Ga2AlAs3 (space group Cmc21); r²SCAN (remark: without LO-TO splitting); top optical phonon 355 cm⁻¹
Ba2ZrTiN4 (space group P4mm), +2.4% biaxial strain in the (001) plane; HSE06 (remark: without LO-TO splitting); top optical phonon 824 cm⁻¹
tetragonal Li$_{2}$BaGeO$_{4}$ (space group I$\bar{4}$2m, no. 121); PBEsol (remark: without LO-TO splitting); top optical phonon 696 cm⁻¹
hexagonal Mg$_{4}$IrRhSn$_{2}$ (space group P$\bar{6}$m2, no. 187); PET-OMAD-S (machine-learned potential) (remark: without LO-TO splitting); top optical phonon 296 cm⁻¹
monoclinic HfTaNbSi$_{6}$ (space group P2, no. 3); PBEsol (remark: without LO-TO splitting); top optical phonon 397 cm⁻¹
rhombohedral Ba$_{2}$NF (space group R$\bar{3}$m, no. 166), at 8 gigapascals; PBEsol (remark: without LO-TO splitting); top optical phonon 424 cm⁻¹
monoclinic NbMoGe$_{4}$ (space group C2/m, no. 12); PET-OMat-S (machine-learned potential) (remark: without LO-TO splitting); top optical phonon 239 cm⁻¹
trigonal MoSi$_{5}$C$_{6}$ (space group P3m1, no. 156); PBEsol (remark: without LO-TO splitting); top optical phonon 885 cm⁻¹
cubic Pt$_{7}$Pd (space group Fm$\bar{3}$m, no. 225); GFN1-xTB (tight binding) (remark: without LO-TO splitting); top optical phonon 167 cm⁻¹
hexagonal perovskite Ba$_{5}$Ta$_{4}$O$_{15}$, (0001) biaxial strain, ε = +3%; r²SCAN (remark: without LO-TO splitting); top optical phonon 840 cm⁻¹
trigonal In$_{5}$GaP$_{5}$As (space group P3m1, no. 156), +2% (11$\bar{2}$0) biaxial strain, out-of-plane dimension fixed; r²SCAN (remark: without LO-TO splitting); top optical phonon 343 cm⁻¹
orthorhombic LiRhF$_{4}$ (space group Cmmm, no. 65); HSE06+D3(BJ) (remark: without LO-TO splitting); top optical phonon 594 cm⁻¹
L12 PdCu3 (space group Pm-3m), at 1.5 GPa; r²SCAN (remark: without LO-TO splitting); top optical phonon 248 cm⁻¹
TaGe2 (space group P6222); HSE06 (remark: without LO-TO splitting); top optical phonon 256 cm⁻¹
tetragonal SnPtO$_{4}$ (space group I4$_{1}$md, no. 109); r²SCAN (remark: without LO-TO splitting); top optical phonon 788 cm⁻¹
NiAs-type niobium(II) sulfide, ε_[1$\bar{1}$00] = +2%, uniaxial; optB88-vdW (remark: without LO-TO splitting); top optical phonon 369 cm⁻¹